DFT results

According to r2SCAN, orthorhombic Sb<sub>2</sub>Te<sub>2</sub>Se [Immm] has an optical reflectance for 589 nm light of 63.17 %, an absorption index k at 589 nm of 4.292, a refractive index n (λ = 193 nm) of 1.147 and an absorption index k at 193 nm of 1.131.
At the rev-vdW-DF2 level, SnTe [Pnma] (+5.4% shear strain between [010] and [001]) shows a N(E) within ~0.2 eV of E<sub>F</sub> of 0.033 states/eV per atom, a ΔE vs. the undeformed cell of 11.29 meV per atom and a τ<sub>shear</sub> of 2.059 GPa.
At the HSE06+D3 level, PbH4 [C2/c] (at 2 GPa) shows an a-axis length of 8.547 Å, a lattice parameter b of 4.206 Å, a c of 8.516 Å, a density of 5.428 g/cm³, an average nearest-neighbor distance of 1.747 Å and a smallest first-neighbour distance of lead of 1.746 Å.
At the r2SCAN level, rhombohedral Fe<sub>6</sub>ScGe<sub>4</sub> [R-3m] (magnetic configuration: parallel) shows a N(E) within ~0.4 eV of E<sub>F</sub> of 0.490 states/eV per atom, a spin polarization near E<sub>F</sub> of -21.34 % and a largest single-site spin moment (m<sub>max</sub>) of 2.763 μB.
At the optB88-vdW level, C10H10Ru [Pnma] (+1.5% shear strain between [100] and [001]) shows an effective mass of electrons of 1.36 mₑ.
According to r2SCAN, cubic Zr<sub>3</sub>MgP [Pm-3m] has a N(E) within ~0.2 eV of E<sub>F</sub> of 0.631 states/eV per atom, a polycrystalline shear modulus in the Voigt-Reuss-Hill approximation of 55.41 GPa, an isotropic Young's modulus in the Voigt–Reuss–Hill (VRH) scheme of 140.0 GPa, a C<sub>11</sub> of 239.7 GPa, a C<sub>12</sub> of 28.24 GPa and a C<sub>44</sub> of 34.86 GPa.
At the PBEsol level, tetragonal Pb<sub>4</sub>CaSe<sub>5</sub> [I4/m] (lattice fixed to that of CaPb<sub>4</sub>S<sub>5</sub>) shows a median optical transition energy of 2.696 eV.
At the LDA level, CO<sub>2</sub> phase I (8 GPa) (remark: doubtful) shows a hole effective mass (harmonic mean over directions) of 2.493 mₑ.